Simulation summary

## (100)-oriented orthorhombic calcium aluminum nitride Ca₃Al₂N₄ surface (P2₁2₁2₁, orthorhombic)
DFT (r2SCAN) results
surface energy σ: 1.61 J m⁻²

## tetragonal gadolinium disilicide (GdSi₂) (I4₁/amd, tetragonal), (112) slab
DFT (r2SCAN) results
surface energy σ: 0.69 J m⁻²

## (110)-oriented tetragonal lithium rhodium germanide LiRhGe₄ surface (I4/mcm, tetragonal)
r2SCAN+rVV10 results
surface energy σ: 0.98 J m⁻²

## Cu2RhO5 (C2/c), (100) surface
DFT (r2SCAN) results
surface energy σ: 0.79 J m⁻²

## (100)-oriented A15 GaMo₃ surface
DFT (r2SCAN) results
surface energy σ: 2.79 J m⁻²

## monoclinic tetraphosphorus tetrasulfide (P₄S₄) (P2₁/c, monoclinic), (110) slab
r2SCAN+rVV10 results
surface energy σ: 0.17 J m⁻²

## Sr2Ca2In2N (I41/amd), (100) surface
DFT (r2SCAN) results
surface energy σ: 0.67 J m⁻²

## (10-13)-oriented C14 Os₂Y surface (P6₃/mmc, hexagonal)
r2SCAN+rVV10 results
surface energy σ: 2.57 J m⁻²